[LAK ΔSCF on r²SCAN geometries] low-density non-crystalline InGaZnO4 (mass density 5.53 g/cm³), O atom (neighbours Ga at 1.89 Å (which has 5 O), Zn at 2.02 Å (4 O), In at 2.04 Å (5 O)), quenched, defect-free, sample ID 7 (remark: not checked against measurements; a learned potential made the glass): core-level O 1s binding-energy shift (relative to its element's mean in the defect-free film) = -0.02 eV
[HSE06 + Boltzmann transport with a constant relaxation time] YZnGe (space group P63/mmc), cell and coordinates from the r²SCAN meta-GGA (remark: the same calculation in r2SCAN missed its lab check on Hall coefficients for a constant mean free path; the mean Hall coefficient's sign depends on the scattering that is assumed): ordinary weak-field Hall coefficient at 295 K (negative if electron-like) (field along a) = 0.012 ×10⁻¹⁰ m³/C, ordinary weak-field Hall coefficient at 295 K (negative if electron-like) (field along c) = 3.10 ×10⁻¹⁰ m³/C, ordinary weak-field Hall coefficient at 295 K (negative if electron-like) (averaged over directions) = 1.04 ×10⁻¹⁰ m³/C
[HSE06] tetragonal barium metatitanate, La substituting for Ti (remark: the perfect host is probably unstable at 0 K): distance from the La atom to its nearest neighbour, O (charge 0) = 2.23 Å, displacement of the La atom from the lattice site (charge 0) = 0.11 Å, distance from the La atom to its nearest neighbour, O (charge -1) = 2.24 Å, displacement of the La atom from the lattice site (charge -1) = 0.06 Å
[harmonic transition-state theory on RPBE//rev-vdW-DF2] reaction 2 NH2* → NH3* + NH* on Mo/N-terminated β-Mo2N(001) (remark: the barrier may be too low, as DFT didn't follow the whole path): log10 of the forward rate constant in s⁻¹ (200 °C, per site at unit coverages) = 7.3, log10 of the forward rate constant in s⁻¹ (300 °C, per site at unit coverages) = 8.3, log10 of the forward rate constant in s⁻¹ (400 °C, per site at unit coverages) = 9.0